DFT results

Q: What does r²SCAN give for the (111) surface of CuPd (Pm-3m) (15.5 Å slab, relaxed in the 1×1 cell, cut between atomic planes 0.86 Å apart, with Cu outermost on one side and Pd on the other, on the side cut with Cu outermost, for the Pd atom 2.46 Å below the outermost atom)?
A: The outward displacement from the bulk site is -0.05 Å, the lateral displacement from the bulk site is 0.00 Å, the Bader charge is -0.23 e and the shortest Pd-Cu distance is 2.46 Å.

Q: What does r2SCAN ΔSCF on r2SCAN+rVV10 geometries give for a surface O atom (bonded to H and Zn, and to Cl of the adsorbate; 0.6 Å above the adsorbate-free surface's top heavy atom) beside intact adsorbed Cl2 on hydroxylated wurtzite ZnO(0001), with 5.6 bridging OH per nm² (coverage 0.92 per nm²) (remark: its lab check passed, but had no case like this; the slab has an unscreened polarization field; partly dissociated, with a bond stretched by over 18%; the slab's own field lowers the top's lines by roughly 0.2 eV against the substrate's; at best metastable, as a reacted form is lower; a bond of the surface opens)?
A: The initial-state part of the O 1s shift (relative to the substrate's own line) is 2.13 eV.

Task: estimate the r2SCAN + harmonic transition-state theory result for Ar migration by the interstitial mechanism in TiSi (Pnma) (in the slowest direction, along [001]) (remark: not checked against measurements; the small cell strains the interstitial, raising its energy; the small cell strains the saddle, raising its energy; the barrier for three-dimensional diffusion is at rougher settings; one hop wasn't confirmed by a DFT saddle, so a barrier may be higher; most of the impurity would be trapped at vacancies, so a measured diffusivity would be lower).
Answer: log10 of the diffusivity in m²/s (100 °C) -34.5, log10 of the diffusivity in m²/s (400 °C) -22.0, log10 of the diffusivity in m²/s (800 °C) -16.3, activation energy of diffusion (Arrhenius slope at 400 °C) 2.06 eV and log10 of the diffusion prefactor D0 in m²/s (400 °C) -6.6

Q: What does r²SCAN give for Pd_i in amorphous Ti₃₅Al₁₅N₅₀ (initial guess: largest voids, structure relaxed, mean across sites) (remark: a learned potential made the glass)?
A: The Bader charge of Pd (at the easiest hop's saddle) is -0.47 e, the Bader volume of Pd (at the easiest hop's saddle) is 19.6 Å³, the magnetic moment of Pd (at the easiest hop's saddle) is 0 μB and the distance from Pd to its nearest atom (at the easiest hop's saddle) is 2.20 Å.

Q: What does TASK on r2SCAN+rVV10 geometries give for a slab of hexagonal wurtzite Al₀.₈₆B₀.₁₄N(0001) in contact on both sides with the N-terminated surface of short-circuited MoN(0001) electrodes (thickness 8 cation layers, zigzag-chain ordering of the minority cation, MoN in the NiAs structure strained to the film's in-plane lattice, single domain, abrupt interfaces) (remark: not checked against measurements; the electrode is strained by up to 6.4%; an electrode reconstructed; sensitive to spin)?
A: The out-of-plane electric field in the film (negative if it opposes the polarization) is -9.3 MV/cm.

Task: estimate the r2SCAN+rVV10 result for a wurtzite Al₀.₆₇Sc₀.₃₃N(0001) capacitor with short-circuited Mo(110) electrodes (8 cation planes thick, ordered alloy with zigzag chains of the rarer cation, at +1% biaxial strain, bcc Mo strained to fit the film, abrupt single-domain model, planes counted from the interface that the polarization points away from) (remark: not checked against measurements).
Answer: density of states at the Fermi level in cation plane 7 0.011 per eV per cation and density of states at the Fermi level in cation plane 8 0.060 per eV per cation

Q: What does r²SCAN give for an added Ga atom in CoSi2 (Fm-3m) (having taken the site of one Co, which it pushed off) (remark: probably only metastable against splitting into two defects)?
A: The relaxation volume (192-site supercell) is 13.6 Å³, the distance from the defect atom to the nearest Co atom is 2.43 Å and the Bader charge of the Ga defect atom is -0.29 e.

Q: What does HSE give for substitutional antimony on the zinc site in zinc telluride (N↑ − N↓ equivalent to 1 μB at q = +2 and 0 μB at q = +1) (remark: such energies were too low in their lab check)?
A: The vertical emission energy if radiative (electron capture at charge +2) is 1.94 eV and the vertical photoionization energy (hole release from charge +2) is 0.31 eV.